Calculated properties

formula, symmetry, system, functional, remark, result
germanium (Ge), "Fd-3m, cubic", "Ge-site B at the (111) ISF, charge state 0, carrier included as in heavily doped material, relative to the bulk site", HSE06 on r2SCAN geometries (VASP), not checked against measurements; the cell has little or no gap, "site energy ΔE in a hexagonal (ABA) stacking environment, 0.4 Å from the central plane of the planar defect 0.030 eV; site energy ΔE in a hexagonal (ABA) stacking environment, 2.9 Å from the central plane of the planar defect 0.026 eV; site energy ΔE in a cubic (ABC) stacking environment, 3.7 Å from the central plane of the planar defect -0.016 eV"
silicon carbide (SiC), "P63mc, hexagonal", "one Zr atom replacing Si at a (6,2) stacking fault (double Shockley type) on the (0001) plane, 4H, Zhdanov notation read toward the Si face, charge state 0, relative to the same defect on the bulk cubic site", r2SCAN (VASP), not checked against measurements, "site energy at 0.9 Å from the fault center toward the anion face (cubic stacking) 0.218 eV; E_seg (cubic stacking, 1.6 Å from the fault midplane toward the cation face) 0.217 eV; site energy at 3.5 Å from the fault center toward the anion face (cubic stacking) 0.228 eV; E_seg (cubic stacking, 4.1 Å from the fault midplane toward the cation face) 0.211 eV; relative defect energy ΔE at a hexagonal (h) site 13.5 Å from the fault mid-plane towards the anion-polar face 0.251 eV"